We ran r2SCAN molecular dynamics on the O primary knock-on atom (PKA) in InGaZnO4 (IGZO) (layered, Ga/Zn-ordered structure, axes b < a < c, bonded to 2 Ga and 2 Zn, 182-atom cell at 0 K, kicked about 3° off [010], 33° from pointing at a bonded neighbour, on a line that passes 0.2 Å from the O atom 3.3 Å ahead, one trajectory after a recoil of 17.2 eV) and found that its number of surviving Ga vacancies is 0.00, its number of surviving In vacancies is 0.00, its number of surviving O vacancies is 1, its number of surviving Zn vacancies is 0.00, its number of displaced atoms remaining (interstitial, off-site or antisite) is 2 and its number of atoms relocated to another lattice site of their own species is 0.00.